Crystal, Symmetry, Method, Total magnetic moment per atom [μ_B/atom]
orthorhombic Ag2BiO3, "Pnn2, #34", r2SCAN, 0.00